{"formula": "interfacial Si hop in Si(110)/SiO2 (model B, path O-Si⁴⁺-O around site 32, θ(Si-O-Si) = 171°, 150°)", "xc": "PET-MAD (a learned potential)", "energy of formation relative to the atom in the silicon crystal [eV]": 4.38, "reaction energy of the hop [eV]": -1.32}
{"formula": "Ge hopping along O-Pb(for Si⁴⁺)-O at a rough Si(001)/SiO2 interface (around 32: Si-O-Si 163° and 128°)", "xc": "PET-MAD (a learned potential)", "energy of formation relative to the atom in the silicon crystal [eV]": -2.37, "reaction energy of the hop [eV]": 1.00}
{"formula": "Si migration along the O–Ge–O path (Ge substituting for Si⁴⁺) at the Si(001)/SiO2 interface (model A, around site 1, Si–O–Si angles of 118° and 132°)", "xc": "PET-MAD (a learned potential)", "energy of formation relative to the atom in the silicon crystal [eV]": 4.58, "reaction energy of the hop [eV]": -2.14}
{"formula": "Be jump along the Si(1+)-O-Si(2+) bridge at the SiO2/Si(111) interface (model E, across 14: 130° Si-O-Si angle)", "xc": "PET-MAD (a learned potential)", "energy of formation relative to the atom in the silicon crystal [eV]": -0.955, "migration barrier [eV]": 0.974}
{"formula": "O hopping along Si⁰-Si¹⁺-O at a Si(111)/SiO2 interface, model E (entry 21: Si-Si 2.38 Å, Si-O-Si 127°) at -1.5% strain", "xc": "HSE06", "energy of formation relative to the atom in the silicon crystal [eV]": -0.843, "reaction energy of the hop [eV]": 5.16, "migration barrier [eV]": 5.16}
{"formula": "Rb diffusion via the O-Si⁴⁺-O pathway in amorphous SiO2 (model D, site 16, Si-O-Si bond angles of 115° and 123°)", "xc": "r²SCAN (CP2K, relaxed)", "energy of formation relative to the atom in the silicon crystal [eV]": -3.80, "reaction energy of the hop [eV]": -1.28}
{"formula": "Ge hopping along Si⁴⁺-O-Si⁴⁺ in amorphous SiO2, model E (across 31: Si-O-Si 133°)", "xc": "HSE06", "energy of formation relative to the atom in the silicon crystal [eV]": 3.83, "migration barrier [eV]": 0.516}
{"formula": "Te hopping along O-Si⁴⁺-O at a Si(001)/SiO2 interface, model A (around 17: Si-O-Si 142° and 165°) at -8.0% strain", "xc": "PET-MAD (a learned potential)", "energy of formation relative to the atom in the silicon crystal [eV]": 3.66, "migration barrier [eV]": 0}
{"formula": "P hopping along O-Si⁴⁺-O in amorphous SiO2, model A (around 128: Si-O-Si 156° and 150°)", "xc": "r²SCAN (CP2K, on a learned potential's structure)", "energy of formation relative to the atom in the silicon crystal [eV]": 3.41, "reaction energy of the hop [eV]": 0.404}
{"formula": "C hopping along NH(for O)-Si⁴⁺-O at a Si(110)/SiO2 interface, model A (around 8: Si-O-Si 129° and 153°) at -9.0% strain", "xc": "PET-MAD (a learned potential)", "energy of formation relative to the atom in the silicon crystal [eV]": 3.43, "reaction energy of the hop [eV]": -0.161}
{"formula": "boron diffusion via Si¹⁺–Si¹⁺–O in model A of the Si(110)/SiO2 interface (entry 29, d(Si–Si) = 2.38 Å, ∠Si–O–Si = 143°)", "xc": "HSE06", "energy of formation relative to the atom in the silicon crystal [eV]": 2.40, "reaction energy of the hop [eV]": -0.147, "migration barrier [eV]": 1.28}
{"formula": "Si(0)→Si(3+)→O diffusion step of C (Si(110)/SiO2 interface, model G, entry 7, r(Si-Si) = 2.42 Å, θ(Si-O-Si) = 128°, ε = +4.0%)", "xc": "PET-MAD (a learned potential)", "energy of formation relative to the atom in the silicon crystal [eV]": -0.749, "reaction energy of the hop [eV]": 3.96}
{"formula": "Si hopping along S(for O)-Si⁴⁺-O at a Si(001)/SiO2 interface, model A (around 30: Si-O-Si 161° and 154°)", "xc": "PET-MAD (a learned potential)", "energy of formation relative to the atom in the silicon crystal [eV]": 3.64, "reaction energy of the hop [eV]": -0.304}
{"formula": "Ge hopping along O-Zn(for Si⁴⁺)-O at a Si(001)/SiO2 interface, model B (around 8: Si-O-Si 134° and 144°)", "xc": "PET-MAD (a learned potential)", "energy of formation relative to the atom in the silicon crystal [eV]": -0.0932, "migration barrier [eV]": 1.32}
{"formula": "As migration along the Si⁰–Si²⁺–O path at the Si(111)/SiO2 interface (model A, entry 8, Si–Si distance 2.41 Å, Si–O–Si angle 130°)", "xc": "PET-MAD (a learned potential)", "energy of formation relative to the atom in the silicon crystal [eV]": 1.97, "reaction energy of the hop [eV]": 1.54}
{"formula": "Be diffusion in a-SiO2 via O–Ge–O (Ge at the Si⁴⁺ position, model E, around site 141, ∠Si–O–Si = 164° and 120°)", "xc": "PET-MAD (a learned potential)", "energy of formation relative to the atom in the silicon crystal [eV]": -0.035, "migration barrier [eV]": 0.913}
{"formula": "elementary tellurium diffusion step via As–Si⁴⁺–CH2 around site 31 of the amorphous SiO2 network (model E, substitutional As and CH2 at O positions, 120° and 120° Si–O–Si angles)", "xc": "PET-MAD (a learned potential)", "energy of formation relative to the atom in the silicon crystal [eV]": -1.22, "migration barrier [eV]": 2.36}
{"formula": "Al hopping along O-Si⁴⁺-O in amorphous SiO2, model A (around 76: Si-O-Si 137° and 158°)", "xc": "HSE06", "energy of formation relative to the atom in the silicon crystal [eV]": 1.99, "reaction energy of the hop [eV]": 1.65, "migration barrier [eV]": 1.65}